r²SCAN+D3(BJ) predicts that monoclinic ZrNbSn$_2$Te$_7$Se (Pm) has an avg. distance from Te to its 3 NNs of 2.915 Å and an avg. distance from Se to its 3 NNs of 2.776 Å.
BEEF-vdW gives Hg substituting for Al in Al2O3 (Pbcn) (1 in 16) (remark: doubtful: the cell isn't fully relaxed) a computed widest gap in the density of states around E$_F$ of 3.477 eV and a computed HOMO-LUMO gap of 0.174 eV. Measurements on undoped Al2O3 (α, R-3c) find a band gap of 8.7 eV (single crystal).
hybrid DFT (HSE06) predicts that the (100) surface of SrMg2Zn2 (I4/mmm) (11.0 Å film) has a computed band gap E$_g$ of 0.0 eV.
MS0 gives a thin film exposing the (10$\bar{1}$0) face of WTi$_2$O$_6$ (about 13 Å thick (on the ordered crystal's own axes), with Mo for the outermost Ti) (remark: doubtful) an E$_{vac}$ − E$_F$ of 3.2 eV.
DFT (LDA) gives the hexagonal Pd$_2$Sn$_3$(0001) surface (P6$_3$/mmc) (6.5 Å film) a DOS within ~0.2 eV of E$_F$ of 0.505 states/eV per atom.
DFT (r2SCAN) predicts that Ga at the In position (4-fold site) in orthorhombic ScIn$_2$S$_4$ (Imma) (1 in 8) has a lattice parameter a of 7.604 Å, a length of lattice vector b of 7.661 Å, a lattice parameter c of 11.09 Å, a mean dopant–neighbour distance over the 4 closest atoms of 2.334 Å and an atomic volume change ΔΩ/Ω$_0$ of -1.131 %.
DFT (LDA) predicts that orthorhombic ordered Hg$_{0.25}$Zn$_{0.75}$Se (Pmn2$_1$) (remark: doubtful: it includes the strain energy of another functional's geometry) has an enthalpy of formation of -0.5 eV per atom.
OFR2 predicts that a neutral vacant Te site (site 2 of 2) in trigonal NbMo$_3$Se$_6$Te$_2$ (P3m1) (36-atom cell) has a DOS within ~0.4 eV of E$_F$ of 0.282 states/eV per atom.